Simulation summary

Compound & Case & Functional & Remark & (-1/-2) charge transition level above the VBM of 4H-SiC [eV] \\
\hline
Si vacancy close to the SiO$_2$/4H-SiC interface, SiO$_2$ covering both polar faces of the 4H-SiC & 0.7 Å into the 4H-SiC from interface 1, the Si face, (0001), of 4H-SiC against SiO2, at a site bonded to 3 C + 1 O & TASK & one site in one model; a metastable level in HSE06; includes a wider rearrangement of the stack; its rebonding leaves an atom further out short of a bond; not converged with the cell's size; a broken-symmetry spin state; the same calculation in HSE06 missed its lab check & 1.66 \\